Computed values

Q: What does ωB97M-V/SMD//B3LYP-D4 with 12 explicit outer waters give for the aqueous [Au(C3H2O4)2]⁻ ion (square planar, singlet, ligand bound by 4 carboxyl O; ligand, in any protonation state: malonate)?
A: The total intrinsic atomic orbital charge on the outer waters is -0.37 e.

Task: estimate the ωB97M-V/SMD//B3LYP-D4 with 12 explicit outer waters result for aqueous [GaI2(H2O)4]⁺ (octahedral, singlet).
Answer: total intrinsic atomic orbital charge on the outer waters 0.52 e